Computed values

compound	symmetry	system	functional	result
In6AsO12	R-3, no. 148	-	r²SCAN	K/μ 2.36; longitudinal sound velocity 5.32 km/s; transverse elastic wave velocity vt 2.77 km/s; mean sound speed 3.10 km/s; characteristic Debye temperature Θ 404 K; minimal lattice thermal conductivity (k_min) 1.2 W/(m·K)
ScLi3P2	P-3m1, no. 164	-	r2SCAN shifted to the HSE06 gap	n∞ 3.27; high-frequency dielectric constant ε∞ 10.7; refractive index n (λ = 589 nm) 4.13; long-wavelength birefringence 0.016; optical birefringence at 589 nm 0.484; threshold energy for direct absorption of 1 per micrometer 1.72 eV
Ca2PdAs	P21/m	-	r²SCAN	ΔEf -0.99 eV atom⁻¹
ZrInBa2Se5	Cmc21, no. 36	-	r2SCAN+rVV10	average Bader volume per Ba atom 26.7 Å3; average Bader volume per In atom 20.1 Å3; average Bader volume per Zr atom 16.0 Å3; average Bader volume per Se atom 33.9 Å3
Zn3Cu12Ge	P4/mmm, no. 123	-	r²SCAN	elastic constant C11 186 GPa; elastic constant C12 124 GPa; elastic constant C13 134 GPa; elastic constant C33 177 GPa; elastic constant C44 83.2 GPa; elastic constant C66 75.9 GPa
Cs2AgNp3S8	P1	237Np Mössbauer spectrum	r2SCAN+rVV10	mean isomer shift δ with respect to NpAl2 -8 mm/s
AlGa4Pd3Sr2	P-4m2, no. 115	-	r²SCAN	theoretical energy gap 0.00 eV
Rh6NiFe	P4/mmm, no. 123	-	r²SCAN	average Bader volume per Fe atom 9.8 Å3; average Bader volume per Ni atom 10.3 Å3; average Bader volume per Rh atom 14.4 Å3